Calculated properties

Within r²SCAN, Zr3Ga4 (space group Immm, orthorhombic) (+0.5% biaxial strain in the (001) plane) is found to have a longest distance from Zr to its first shell of neighbours of 3.243 Å and a strain normal to the (001) plane of -0.218 %.
Within r²SCAN, ZrMoSi (space group Pnma) (+1% biaxial strain in the (100) plane) is found to have a longest distance from Zr to its first shell of neighbours of 3.116 Å and a strain normal to the (100) plane of -0.824 %.
Within r²SCAN, ZrCoGe (space group Pnma, orthorhombic) (+1% biaxial strain in the (001) plane) is found to have a longest distance from Zr to its first shell of neighbours of 3.490 Å and a strain normal to the (001) plane of -0.866 %.
Zr2Co2Li (space group Immm, orthorhombic) (-2% uniaxial strain along [010]) was studied in r²SCAN, where its longest distance from Zr to its first shell of neighbours equals 3.101 Å and its mean transverse strain equals 0.720 %.
HfZrTi6N8 (space group Fmmm) was studied in r²SCAN, where its longest distance from Zr to its first shell of neighbours equals 2.218 Å.
ZrSeTe (space group C2/m, monoclinic) (+0.8% uniaxial strain along [010]) was studied in r2SCAN+D3(BJ), where its longest distance from Zr to its first shell of neighbours equals 2.922 Å and its mean transverse strain equals -0.156 %.
Within r²SCAN, Zr3Ti3N (space group P1, triclinic) (at 3 GPa) is found to have a longest distance from Zr to its first shell of neighbours of 2.246 Å and a change in volume of -2.367 %.
Within HSE06+D3, HfZrTiSe6 (space group Cm) (-1% uniaxial strain along [100]) is found to have a longest distance from Zr to its first shell of neighbours of 2.684 Å and a mean transverse strain of 0.189 %.
Within r²SCAN, Zr2S3 (space group C2/m) (-2.25% uniaxial strain along [100]) is found to have a longest distance from Zr to its first shell of neighbours of 2.633 Å and a mean transverse strain of 0.613 %.
Zr2NiS4 (space group Cm) (-4.5% uniaxial strain along [010]) was studied in r²SCAN, where its longest distance from Zr to its first shell of neighbours equals 3.022 Å and its mean transverse strain equals 1.098 %.
Within HSE, orthorhombic CaZrO3 (+0.8% biaxial strain in the (010) plane) is found to have a longest distance from Zr to its first shell of neighbours of 2.110 Å and a strain normal to the (010) plane of -0.460 %.
Within r²SCAN, Ba3ZrTi2O9 (space group Pmm2, orthorhombic) (at 3 GPa) is found to have a longest distance from Zr to its first shell of neighbours of 2.128 Å and a change in volume of -1.982 %.
Within r²SCAN, Zr4Ti4CuAg3 (space group Cm, monoclinic) (+1.5% biaxial strain in the (010) plane) is found to have a longest distance from Zr to its first shell of neighbours of 3.144 Å and a strain normal to the (010) plane of -1.726 %.